First-principles data

DFT-r2SCAN gives Ta$_{3}$VO$_{10}$ [#6] (+3% biaxial strain in the (001) plane, other dimensions held) (remark: doubtful) a mean electron effective mass of 3.91 m_e. When SiO2 (phase not stated) is measured, the formation enthalpy is -910.7 kJ/mol (298 K). DFT (LDA) gives high quartz (silica) a formation energy of -3.14 eV/atom.